Calculated properties

Ti5WC6 (C2/m) was studied in r2SCAN meta-GGA, where its mean Bader basin volume (Ti) equals 7.8 Å³, its mean Bader basin volume (W) equals 11.1 Å³ and its mean Bader basin volume (C) equals 11.9 Å³.
Within r2SCAN meta-GGA, magnesium arsenide (P42/nmc, #137) is found to have a mean Bader basin volume (Mg) of 7.1 Å³ and a mean Bader basin volume (As) of 48.6 Å³.
Sc5RhPd2 (Pbam, #55) was studied in r2SCAN meta-GGA, where its mean Bader basin volume (Sc) equals 12.2 Å³, its mean Bader basin volume (Rh) equals 33.0 Å³ and its mean Bader basin volume (Pd) equals 30.4 Å³.
Within r2SCAN meta-GGA, Zr2Cu4GaAl (P-3m1, #164) is found to have a mean Bader basin volume (Zr) of 14.3 Å³, a mean Bader basin volume (Cu) of 16.5 Å³, a mean Bader basin volume (Ga) of 16.6 Å³ and a mean Bader basin volume (Al) of 10.4 Å³.
Within r2SCAN+U, Sr2BiFeO5 (Cmc21, #36) is found to have a mean Bader basin volume (Sr) of 16.9 Å³, a mean Bader basin volume (Bi) of 19.3 Å³, a mean Bader basin volume (Fe) of 9.9 Å³ and a mean Bader basin volume (O) of 15.6 Å³.
Within r2SCAN meta-GGA, Y5Co5Ga (Cmcm, #63) is found to have a mean Bader basin volume (Y) of 17.3 Å³, a mean Bader basin volume (Co) of 22.0 Å³ and a mean Bader basin volume (Ga) of 21.3 Å³.
Ba4InBi8 (Pmm2) was studied in r2SCAN+rVV10, where its mean Bader basin volume (Ba) equals 29.4 Å³, its mean Bader basin volume (In) equals 28.2 Å³ and its mean Bader basin volume (Bi) equals 41.0 Å³.
Within r2SCAN meta-GGA, Y3Cu4As4O2 (I4/mmm) is found to have a mean Bader basin volume (Y) of 14.3 Å³, a mean Bader basin volume (Cu) of 13.3 Å³, a mean Bader basin volume (As) of 23.3 Å³ and a mean Bader basin volume (O) of 12.9 Å³.
Within r2SCAN meta-GGA, omeiite (OsAs2) (Pnnm) is found to have a mean Bader basin volume (Os) of 17.2 Å³ and a mean Bader basin volume (As) of 17.0 Å³.
Within r2SCAN meta-GGA, Mg6AuIn3 (P21/m, #11) is found to have a mean Bader basin volume (Mg) of 8.4 Å³, a mean Bader basin volume (Au) of 48.0 Å³ and a mean Bader basin volume (In) of 39.0 Å³.
Within r2SCAN+rVV10, C15H15NO4 (P-1, #2) is found to have a mean Bader basin volume (C) of 9.5 Å³, a mean Bader basin volume (H) of 5.6 Å³, a mean Bader basin volume (O) of 17.5 Å³ and a mean Bader basin volume (N) of 14.6 Å³.
Within r2SCAN meta-GGA, Cs2SnGe3O9 (P63/m, #176) is found to have a mean Bader basin volume (Cs) of 33.2 Å³, a mean Bader basin volume (Sn) of 9.7 Å³, a mean Bader basin volume (Ge) of 8.0 Å³ and a mean Bader basin volume (O) of 16.0 Å³.